Computed values

compound; symmetry; case; theory; remark; result
monoclinic ZrO2; P21/c; F on O's site next to Ge on Zr's site, charge 0, spin 1/2, on the O site with 3 Zr at a mean 2.09 Å, about C1 symmetry, nucleus: O with 1 Ge at 1.83 Å and 2 Zr at 2.07 to 2.17 Å, 1.83 Å from the atom with the most spin; r²SCAN on HSE06 geometries; this charge is never the stable one; "oxygen-17 quadrupole coupling constant (QCC) -3.83 MHz; atomic spin population (Voronoi partitioning) 0.067 electrons"
alpha-Al2O3; R-3c; Mg on Al's site next to Zn on Al's site, charge 0, spin 1, about C1 symmetry, nucleus: O with 3 Al at 1.87 to 2.00 Å and 1 Zn at 2.05 Å, 2.63 Å from the atom with the most spin; HSE06; the sign means little, as η is near 1; "oxygen-17 quadrupole coupling constant (QCC) -2.98 MHz; quadrupolar asymmetry parameter ηQ 0.99"
monoclinic HfO2; P21/c, No. 14; Sn_Hf-W_Hf associate, charge -2, spin 1, about C1 symmetry, nucleus: O with 1 W at 1.99 Å, 1 Hf at 2.04 Å and 1 Sn at 2.28 Å, 1.99 Å from the atom with the most spin; PBEsol on HSE06 geometries; the sign means little, as η is near 1; oxygen-17 quadrupole coupling constant (QCC) -1.99 MHz
hafnon (HfSiO4); -; B_Si-B_Si associate, charge -1, spin 1/2, about C1 symmetry, nucleus: O with 1 B at 1.45 Å and 2 Hf at 2.13 to 2.23 Å, 2.51 Å from the atom with the most spin; r²SCAN on HSE06 geometries; this charge is never the stable one; "oxygen-17 quadrupole coupling constant (QCC) -3.52 MHz; atomic spin population (Voronoi partitioning) 0.060 electrons"